Task: estimate the r²SCAN+D3(BJ) result for BaCd₃Sn₂O₈ (Pm, monoclinic) (remark: doubtful: it includes the strain energy of another functional's geometry).
Answer: energy relative to the composition-weighted average of Ba₂SnO₄ and Cd₂SnO₄ in their Pbam forms 31.48 meV atom⁻¹